Calculated properties

thortveitite-type Cd2As2O7 (C2/m) / DFT-PBE (remark: doubtful: the differences between the cells may be largely numerical noise or rounding) / hole conductivity effective mass (directional harmonic mean) 1.711 mₑ
tetragonal SrZnPF (No. 129) / DFT-PBEsol (remark: doubtful) / hole conductivity effective mass (directional harmonic mean) 0.421 mₑ
GeTe, two-dimensional crystal / RPBE / hole conductivity effective mass (directional harmonic mean) 0.203 mₑ
monoclinic InBAlAs3 (No. 8) / PBE+D3(BJ) / hole conductivity effective mass (directional harmonic mean) 0.124 mₑ
rhombohedral SnSi5C6 (No. 146) / DFT-PBE / hole conductivity effective mass (directional harmonic mean) 0.629 mₑ
HfSnS2Se2 (P3m1), -3% biaxial strain in the (0001) plane / GLLB-SC / hole conductivity effective mass (directional harmonic mean) 0.393 mₑ
6H-ZnS, (0001) plane strained biaxially by -1.5% / GLLB-SC / hole conductivity effective mass (directional harmonic mean) 0.475 mₑ [expt.: unstrained ZnS (phase not stated): hole mass = 0.58 m_e]
K2CaC2O6 (R-3m), +1.5% biaxial strain in the (0001) plane / PBE+D4 / hole conductivity effective mass (directional harmonic mean) 2.395 mₑ
monoclinic In2GaAl3N6 (No. 8), +1.6% [010] uniaxial strain, lateral dimensions fixed / DFT-PBEsol / hole conductivity effective mass (directional harmonic mean) 0.469 mₑ / strain-induced change in total energy 2.722 meV atom⁻¹ / σ (uniaxial, tension positive) 4.627 GPa
trigonal In3GaAl2P6 (No. 156), +2.25% shear deformation between [11-20] and [0001] / DFT (LDA) / hole conductivity effective mass (directional harmonic mean) 0.238 mₑ / strain-induced change in total energy 1.257 meV atom⁻¹ / shear stress component 0.800 GPa
Sr2HfTiO6 (P4/m), +1.5% biaxial strain in the (001) plane, other dimensions held / DFT-PBE / hole conductivity effective mass (directional harmonic mean) 1.284 mₑ / strain-induced change in total energy 5.889 meV atom⁻¹ / avg. in-plane stress (+ = tension) 5.018 GPa
CsCl-type CsI (Pm-3m) / DFT-PBE / hole conductivity effective mass (directional harmonic mean) 1.026 mₑ
spinel Ni2GeO4, (001) plane strained biaxially by -1.6% / DFT-PBEsol / hole conductivity effective mass (directional harmonic mean) 1.657 mₑ / largest atomic spin magnetic moment 1.536 μ_B / strain-induced change in total energy 5.144 meV atom⁻¹ / avg. in-plane stress (+ = tension) -5.079 GPa [expt.: unstrained Ni2GeO4 (cubic, Fd-3m): ordered moment = 2.2 μB (for Ni, 4.2 K)]
tetragonal HfTiSi2O8 (No. 119) / DFT-PBE (remark: doubtful) / hole conductivity effective mass (directional harmonic mean) 2.265 mₑ
monoclinic Ga7AlN8 (No. 8), -0.5% [010] uniaxial strain / DFT-PBE / hole conductivity effective mass (directional harmonic mean) 0.472 mₑ / strain-induced change in total energy 0.273 meV atom⁻¹ / σ (uniaxial, tension positive) -1.419 GPa
rhombohedral Cd5ZnS6 (No. 146), -3% (0001) biaxial strain, out-of-plane dimension fixed / DFT-PBEsol / hole conductivity effective mass (directional harmonic mean) 0.348 mₑ / avg. in-plane stress (+ = tension) -4.780 GPa
monoclinic ZrO2 (P21/c), +1% uniaxial strain along [001] / DFT-PBEsol (remark: doubtful) / hole conductivity effective mass (directional harmonic mean) 2.598 mₑ
MnBr2 (C2/m), -0.8% biaxial strain in the (001) plane / rVV10 (remark: doubtful) / hole conductivity effective mass (directional harmonic mean) 1.408 mₑ
trigonal Pd3P2S8 (No. 164), (0001) plane strained biaxially by -1.5% / PBE+D3(BJ) / hole conductivity effective mass (directional harmonic mean) 1.141 mₑ / strain-induced change in total energy 1.093 meV atom⁻¹ / avg. in-plane stress (+ = tension) -0.479 GPa
cubic Tl3BiCl6 (No. 225) / DFT-r2SCAN / hole conductivity effective mass (directional harmonic mean) 0.194 mₑ
tetragonal Sr2AlTaO6 (No. 123), (001) plane strained biaxially by +1% / DFT-PBE (remark: doubtful) / hole conductivity effective mass (directional harmonic mean) 1.437 mₑ
trigonal GaAlP2 (No. 156), (11-20) plane strained biaxially by +2.4% / DFT-PBE / hole conductivity effective mass (directional harmonic mean) 0.281 mₑ / strain-induced change in total energy 12.32 meV atom⁻¹ / avg. in-plane stress (+ = tension) 3.926 GPa
monoclinic Mo4SSe7 (No. 6), (001) plane strained biaxially by -3% / r2SCAN+D3(BJ) / hole conductivity effective mass (directional harmonic mean) 1.155 mₑ / strain-induced change in total energy 28.91 meV atom⁻¹ / avg. in-plane stress (+ = tension) -7.839 GPa
Cs3IBr2 (P-6m2) / DFT-r2SCAN / hole conductivity effective mass (directional harmonic mean) 2.557 mₑ